At the DFT-PBE level, the hafnium zirconium oxide Hf₃ZrO₈ (space group I4̄2m) (biaxial ε_∥ = -1.2%, (100) plane) shows a volume of 11 Å³ per atom.
According to PBE+U, the europium yttrium nickel boride EuYNi₂B₈ (space group I4/mmm) has a magnetic moment of 0.6 μB per atom.